crystal	space group	theory	result
Mg2Hf2Pt3	R-3m	r²SCAN	unscreened plasma frequency 2.83 eV; root-mean-square Fermi velocity 4.23 ×10⁵ m/s; figure of merit ρ_0λ 28.2 ×10⁻¹⁶ Ω m²; minimum plasma energy ħω_p 2.34 eV; largest principal plasma frequency 3.05 eV; resistivity–mean free path product along the best axis 25.0 ×10⁻¹⁶ Ω m²
Zr5Sb3S	P63/mcm	r²SCAN	unscreened plasma frequency 2.86 eV; root-mean-square Fermi velocity 3.68 ×10⁵ m/s; figure of merit ρ_0λ 24.1 ×10⁻¹⁶ Ω m²; minimum plasma energy ħω_p 2.42 eV; largest principal plasma frequency 3.57 eV; resistivity–mean free path product along the best axis 15.9 ×10⁻¹⁶ Ω m²
cubic perovskite PdSrH3	-	r²SCAN	unscreened plasma frequency 5.64 eV; root-mean-square Fermi velocity 10.3 ×10⁵ m/s; figure of merit ρ_0λ 15.9 ×10⁻¹⁶ Ω m²
Mg5SrSi2	Immm	r²SCAN	unscreened plasma frequency 2.41 eV; root-mean-square Fermi velocity 4.20 ×10⁵ m/s; figure of merit ρ_0λ 38.9 ×10⁻¹⁶ Ω m²; minimum plasma energy ħω_p 2.07 eV; largest principal plasma frequency 2.64 eV; resistivity–mean free path product along the best axis 33.5 ×10⁻¹⁶ Ω m²
Pa9O2N14	P-3	r²SCAN	unscreened plasma frequency 1.17 eV; root-mean-square Fermi velocity 1.18 ×10⁵ m/s; figure of merit ρ_0λ 46.7 ×10⁻¹⁶ Ω m²; minimum plasma energy ħω_p 1.13 eV; largest principal plasma frequency 1.25 eV; resistivity–mean free path product along the best axis 36.5 ×10⁻¹⁶ Ω m²
Y4CPSe2	P2/m	r²SCAN	unscreened plasma frequency 3.62 eV; root-mean-square Fermi velocity 6.91 ×10⁵ m/s; figure of merit ρ_0λ 26.5 ×10⁻¹⁶ Ω m²; minimum plasma energy ħω_p 3.24 eV; largest principal plasma frequency 3.87 eV; resistivity–mean free path product along the best axis 24.4 ×10⁻¹⁶ Ω m²
Sr2Pt4Al3Si	P-4m2	r²SCAN	unscreened plasma frequency 4.54 eV; root-mean-square Fermi velocity 5.71 ×10⁵ m/s; figure of merit ρ_0λ 14.7 ×10⁻¹⁶ Ω m²; minimum plasma energy ħω_p 2.82 eV; largest principal plasma frequency 5.19 eV; resistivity–mean free path product along the best axis 11.4 ×10⁻¹⁶ Ω m²
W10Si3B3	Fmm2	r²SCAN	unscreened plasma frequency 4.21 eV; root-mean-square Fermi velocity 4.21 ×10⁵ m/s; figure of merit ρ_0λ 12.6 ×10⁻¹⁶ Ω m²; minimum plasma energy ħω_p 3.91 eV; largest principal plasma frequency 4.46 eV; resistivity–mean free path product along the best axis 10.9 ×10⁻¹⁶ Ω m²
Zn3Rh9Y3Si2	P-62m	r²SCAN	unscreened plasma frequency 2.85 eV; root-mean-square Fermi velocity 3.68 ×10⁵ m/s; figure of merit ρ_0λ 25.3 ×10⁻¹⁶ Ω m²; minimum plasma energy ħω_p 2.80 eV; largest principal plasma frequency 2.87 eV; resistivity–mean free path product along the best axis 22.1 ×10⁻¹⁶ Ω m²
Hf3TiSb2P2	P3m1	r²SCAN	unscreened plasma frequency 2.37 eV; root-mean-square Fermi velocity 4.00 ×10⁵ m/s; figure of merit ρ_0λ 39.3 ×10⁻¹⁶ Ω m²; minimum plasma energy ħω_p 2.05 eV; largest principal plasma frequency 2.51 eV; resistivity–mean free path product along the best axis 34.2 ×10⁻¹⁶ Ω m²
SnPd3La2Ge4	P-4m2	r²SCAN	unscreened plasma frequency 3.89 eV; root-mean-square Fermi velocity 6.35 ×10⁵ m/s; figure of merit ρ_0λ 22.5 ×10⁻¹⁶ Ω m²; minimum plasma energy ħω_p 1.71 eV; largest principal plasma frequency 4.60 eV; resistivity–mean free path product along the best axis 16.5 ×10⁻¹⁶ Ω m²
InCdRh2	Fm-3m	r²SCAN	unscreened plasma frequency 5.32 eV; root-mean-square Fermi velocity 6.92 ×10⁵ m/s; figure of merit ρ_0λ 13.7 ×10⁻¹⁶ Ω m²
Zn9Sc2Ca	R-3m	r²SCAN	unscreened plasma frequency 4.55 eV; root-mean-square Fermi velocity 5.11 ×10⁵ m/s; figure of merit ρ_0λ 13.0 ×10⁻¹⁶ Ω m²; minimum plasma energy ħω_p 4.21 eV; largest principal plasma frequency 4.71 eV; resistivity–mean free path product along the best axis 11.9 ×10⁻¹⁶ Ω m²
Ir7Mg4Ge6	Im-3m	r²SCAN	unscreened plasma frequency 2.64 eV; root-mean-square Fermi velocity 3.10 ×10⁵ m/s; figure of merit ρ_0λ 25.3 ×10⁻¹⁶ Ω m²
Ba9In4H	I4/m	r²SCAN	unscreened plasma frequency 1.45 eV; root-mean-square Fermi velocity 1.65 ×10⁵ m/s; figure of merit ρ_0λ 42.9 ×10⁻¹⁶ Ω m²; minimum plasma energy ħω_p 1.40 eV; largest principal plasma frequency 1.48 eV; resistivity–mean free path product along the best axis 42.4 ×10⁻¹⁶ Ω m²
AuV6Ge	Pm-3	r²SCAN	unscreened plasma frequency 1.85 eV; root-mean-square Fermi velocity 1.25 ×10⁵ m/s; figure of merit ρ_0λ 19.2 ×10⁻¹⁶ Ω m²